Calculated properties

Crystal  Symmetry  Method  Effective mass of electrons [mₑ]
NaAgPdF6  P-31c  DFT-r2SCAN  3.50